First-principles data

Ag16Cd7PdGe8S32 (space group P1, #1) by r2SCANh → volume 22.9 Å³/atom
Rb2SrO2 (space group R-3m) by HSE06 hybrid DFT → volume 26.7 Å³/atom
ordered K1.2Li0.8BaMgH6 (space group R-3m, #166) by r2SCAN meta-GGA → volume 14.2 Å³/atom
CaYSiBO6 (space group Cm) by r2SCAN meta-GGA → volume 12.1 Å³/atom
Y4ON (space group P2_1/m, #11) by revTPSS → volume 19.8 Å³/atom
In32GeBi30Te (space group P-43m, #215) by r2SCAN+rVV10 → volume 37.5 Å³/atom
Ce3(PO4)4 (space group P-1, #2) by r2SCAN+U → volume 12.4 Å³/atom
Sr3LaSbTe3 (space group P4/mmm) by r2SCAN+rVV10 → volume 36.3 Å³/atom
W2B3 (space group P63/mmc) by r2SCAN meta-GGA → volume 10.3 Å³/atom
VAl (space group P4/mmm, #123), NSP calculation by r2SCAN meta-GGA → volume 14.1 Å³/atom
CaMgPd (space group P-62m, #189), NSP calculation by r2SCAN meta-GGA → volume 22.3 Å³/atom
SrY2Zr6N9 (space group R-3m, #166) by r2SCAN meta-GGA → volume 13.1 Å³/atom